First-principles data

| crystal | symmetry | system | lab value | functional | remark | result |
|---|---|---|---|---|---|---|
| gaseous RuCp(dmpd)⁻ | - | doublet, rearranged, anion of: (cyclopentadienyl)(2,4-dimethylpentadienyl)ruthenium | - | ωB97X-D3(BJ) | the ion is at best metastable | shortest Ru–C interatomic distance 2.045 Å |
| 3C-SiC | F-43m | Bi on Si's site, in the growth that favours it most, with chemical potentials relative to the elements of 0 eV for Bi and -0.59 eV for Si | - | r2SCAN with HSE06 band edges + a hydrogenic model with r2SCAN's band mass | not converged with the cell's size; not checked against measurements | charge-state 0 formation energy (E_F at the VB maximum) 5.51 eV |
| methylated amorphous SiO2 with 2.8 Si-CH3/nm² and 1.4 OH/nm² (model of SiOCH) | - | reaction O-H* + Si(nBu)(OH)3 → O-Si(nBu)(OH)2* + H2O (Si(nBu)(OH)3 = butyltrihydroxysilane), in-plane cell area 1.45 nm², pressure of the gas 10 Pa | - | transition-state theory on HSE06-D3(BJ)//r2SCAN+rVV10 | r2SCAN+rVV10 missed its lab check on sticking probabilities; one patch of a glass that a learned potential made; the slab may have a lower form; with estimated vibrations | Arrhenius activation energy of the surface reaction starting from the adsorbed state at 250 °C 1.44 eV; log10[k(250 °C)/s⁻¹] for the adsorbed precursor state reacting -1.4; base-10 logarithm of the reverse rate coefficient in s⁻¹ at 250 °C 2.1; lg of the reactive collision probability at the surface at 250 °C -10.4 |
| Si(110) at 1 ML H coverage (one H on every top-layer Si) | - | reaction PH3 → PH2* + H* (opening one of the surface's Si-Si bonds), in-plane cell area 1.25 nm², pressure of the gas 10 Pa | - | transition-state theory on rev-vdW-DF2//r2SCAN+rVV10 | this method missed its lab check on sticking probabilities; the product can fall back, so it assumes a further step that takes 1 s | log10(net TOF / s⁻¹) at 150 °C, without competing reactions -18.3; log10(net TOF / s⁻¹) at 250 °C, without competing reactions -14.6; log10(net TOF / s⁻¹) at 350 °C, without competing reactions -13.4; log10(net TOF / s⁻¹) at 450 °C, without competing reactions -13.0 |
| Pd2Si (palladium silicide) | No. 189 | interstitial oxygen diffusion, highest TS for [001] diffusion, O–Si coordination number 1 | - | DFT-r2SCAN | - | Bader charge on O -1.39 e; oxygen atomic volume V from Bader partitioning 10.4 Å3 |
| bare NiSi(010), in the setting Pnma, whose b is the shortest axis | - | etch step HF(g) → F (on 1 Si) + H (on 1 Si) (HF breaking its H-F bond), 1.13 nm² cell | - | r2SCAN+rVV10 | the surface is metastable, as it has a lower form | ZPE correction to E_ads before reaction 0.04 eV; ZPVE correction to ΔE_rxn (product relative to separated reactants) 0.03 eV |
| RuH(PF3)3* dissociation into RuH(PF3)2* and PF3* on Ru(0001) | - | - | - | harmonic transition-state theory on rev-vdW-DF2 | this method missed its lab check on barriers; an earlier saddle may be higher | log10 of the rate constant of the forward reaction in s⁻¹ at 200 °C 8.0; log10 of the rate constant of the forward reaction in s⁻¹ at 300 °C 8.8; log10 of the rate constant of the forward reaction in s⁻¹ at 400 °C 9.4 |
| fluorine substituting for oxygen in amorphous InGaZnO4 with a low density of 5.24 g/cm³ | - | O site, pre-defect bonds 1.84/1.84 Å to Ga and 2.04 Å to Zn, E_F = E_C, vs. ½F2 and ½O2 | - | DFT-HSE06 | a learned potential made the glass; not checked against measurements; one site in one model; the ion has left its site, so it's more like an interstitial near a neutral vacancy | ΔE_f (charge -1) 0.55 eV |
| zircon (ZrSiO4) | - | Au_Si defect | - | DFT-HSE06 | - | ZPL (h⁺ capture at q = -2) 3.43 eV; d_FC (hole capture, initial charge state -2) 1.05 eV; avg. phonon energy (h⁺ capture at q = -2) 65 meV; classical activation barrier to radiationless hole capture at a centre of charge -2 1.34 eV; E_em (radiative h⁺ capture, initial charge -2) 2.38 eV; 300 K emission peak width (FWHM) for capture of a VBM hole by the -2 charge state 0.67 eV |
| tetragonal (P42/nmc) HfO2 with Si on 6.25% of the cation sites | - | clamped to the polar phase's (111) plane at -2% biaxial strain, in its own lowest orientation, one quasi-random Hf30Si2O64 cell | - | DFT-r2SCAN | the same calculation in r2SCAN+rVV10 missed its lab check; the tetragonal cell is distorted, and is tetragonal only on average | average low-frequency dielectric constant at constant strain 28.4; static permittivity normal to the film at fixed strain, with its fourfold axis at about 55° to the film's normal 21.0; smallest principal component of the clamped static dielectric tensor 18.3; intermediate principal component of the static permittivity tensor (clamped) 21.6; highest principal static k value at fixed strain 45.4 |
| gas-phase reaction Hf(NMe2)3(hmds) → Hf(NMe2)3 + hmds | - | hmds: bis(trimethylsilyl)amido | - | ωB97M-V//PBE0-D3(BJ) | not checked against measurements | BDE at 298 K 493.8 kJ/mol; reaction free energy at 298 K and 1 bar 425 kJ/mol; reaction free energy at 500 K and 1 bar 378 kJ/mol; reaction free energy at 700 K and 1 bar 331 kJ/mol |
| β-Ga2O3 | C2/m | Mg on Ga's site next to a vacancy of O, charge 0, spin 1/2, on the O site with 3 Ga at a mean 1.91 Å and the Ga site with 6 O at a mean 2.00 Å, about C1 symmetry | - | r2SCAN on HSE06 geometries | this charge is never the stable one | combined contribution of all gallium atoms to the net spin magnetisation 0.59 electrons; combined contribution of all magnesium atoms to the net spin magnetisation 0.05 electrons; combined contribution of all oxygen atoms to the net spin magnetisation 0.36 electrons |
| Ir(111)-(2×2) with 0.25 ML of O in fcc sites | - | surface Ir atom (bonded to 9 Ir, and to C of the adsorbate; 1.1 Å below the adsorbate-free surface's top heavy atom) beside intact adsorbed CoCp(CO)2, adsorbed at an areal density of 0.98/nm² | - | RPBE ΔSCF on r2SCAN+rVV10 geometries | its lab check passed, but had no case like this; partly dissociated, with a bond stretched by over 18%; at best metastable, as a reacted form is lower; a bond of the surface opens | Fermi-referenced Ir 4f7/2 XPS binding energy calibrated to a single measured peak 60.87 eV; Ir 4f7/2 binding energy shift relative to the substrate peak 0.07 eV |
| clean (110) facet of Mo | - | reaction benzotriazole → C6H5N3* (with its ring open), in-plane cell area 1.12 nm², pressure of the gas 10 Pa | - | transition-state theory on optB88-vdW//r2SCAN+rVV10 | r2SCAN+rVV10 missed its lab check on sticking probabilities | log10(net TOF / s⁻¹) at 150 °C, without competing reactions 4.4; log10(net TOF / s⁻¹) at 250 °C, without competing reactions 4.3; log10(net TOF / s⁻¹) at 350 °C, without competing reactions 4.3; log10(net TOF / s⁻¹) at 450 °C, without competing reactions 4.3 |
| the gas-phase dissociative electron attachment e⁻ + GaMe2(StBu) → GaMe2⁻ + StBu | - | - | - | B2GP-PLYP-D3(BJ)//ωB97X-D3(BJ) | not checked against measurements | reaction threshold energy from thermochemistry at 0 K 2.72 eV |
| gas-phase ion-pair formation e⁻ + CoCp(CO)2 → CoCp(CO)⁻ + CO⁺ + e⁻ | - | - | - | CCSD(T)//ωB97X-D3(BJ) | not checked against measurements; some of this molecule's thresholds have a large triples correction | reaction threshold energy from thermochemistry at 0 K 14.83 eV |
| amorphous SiC:H dielectric whose H atomic fraction is 42% (represented by Si40C44H60) | - | one Ar atom, at the bottleneck found in one amorphous cell, encircled by 9 Si and 9 C atoms, centered 1.56 Å from the closest unperturbed network atom, Ar and H making the closest contact at 2.09 Å | - | transition-state theory on r2SCAN+rVV10 | not checked against measurements; the glass is a bond-switching model; uncertain by an order of magnitude or more; a real film may be far more permeable | log₁₀ gas permeability in mol·m/(m²·s·Pa), that cell, dilute limit, 25 °C -52.0; log₁₀ gas permeability in mol·m/(m²·s·Pa), that cell, dilute limit, 200 °C -38.0; log₁₀ gas permeability in mol·m/(m²·s·Pa), that cell, dilute limit, 400 °C -30.9 |
| holes self-trapped as a peroxide in the +2 charge state in amorphous indium zinc oxide (In:Zn atomic ratio 1:1) | - | within a few Å of an O site at E_V, original bond distances 1.95/1.97/2.00 Å (Zn–O) and 2.23 Å (In–O) | - | HISS | a learned potential made the glass; not checked against measurements, and a related check on crystals missed; one site in one model | charge-state transition level (0/+2) under the CBM 1.95 eV; charge-state transition level (0/+2) referenced to the VBM 0.86 eV |
| Al2O3 on the cation-terminated (001) face of In0.5Ga0.5As | - | O atom (bonded to 3 Al at 1.83 to 1.90 Å; 2.6 Å from the defect's centre; 4.1 Å into the amorphous Al2O3 from the interface) at an O vacancy (charge 0; 5.8 Å into the amorphous Al2O3 from the interface) in a stack | - | r2SCAN ΔSCF on HSE06 geometries | atoms' shifts narrowly missed their lab check; one small model of the interface; the alloy is an ordered stand-in | O 1s core-level shift relative to the same atom in the defect-free structure -0.01 eV |
| TiSi2 | Fddd | (111) surface, outer planes as cut: Si/Si/Ti/Ti at depths of 0.0/0.9/1.3/2.2 Å, axes: 4.8 × 8.3 × 8.5 Å | TiSi2 (Fddd): work function = 3.95 eV | rev-vdW-DF2 | not checked against measurements | E_vac − E_F 4.65 eV |
| amorphous Al2O3 with 7.2 OH per nm² | - | reaction O-H* + acetone → O-(acetone·H)*, 1.11 nm² cell | - | rev-vdW-DF2//r2SCAN+rVV10 | r2SCAN+rVV10 missed its lab check on barriers; includes a surface proton's move; one patch of a glass that a learned potential made; the slab has a lower form | activation barrier from the adsorbed state 1.11 eV |
| acetone adsorbed on bare RuO2(110) | - | coverage 0.85 per nm², intact | - | r2SCAN+rVV10 | this method missed its lab check; the slab's magnetism is unchecked; the slab's magnetism is probably much exaggerated | electronic adsorption energy ΔE_ads, exothermic negative -1.67 eV |
| Hf0.5Zr0.5O2 in the tetragonal P42/nmc structure with Dy replacing 12.5% of the cations, charge-balanced by vacancies on 3.12% of the O sites | - | unstressed, disorder represented by a single Hf14Zr14Dy4O62 quasirandom cell | - | r2SCAN+rVV10 | the tetragonal cell is distorted, and is tetragonal only on average; nearer to cubic than to tetragonal | mass per unit volume 8.351 g/cm^3; effective polar phonon wavenumber 255 cm^-1 |
| vacuum-separated HfO2 (100) slab containing 3 cation planes and constructed from the non-centrosymmetric orthorhombic structure (space group Pca2_1) | - | bulk polarization along c, pristine surfaces | - | r2SCAN+rVV10 | not checked against measurements; it may have no barrier to the lower form; only metastable | average net cation charge from Bader analysis in cation layer 1 from the surface, mean of both surfaces 2.57 e; average net cation charge from Bader analysis in cation layer 2 from the surface, mean of both surfaces 2.64 e |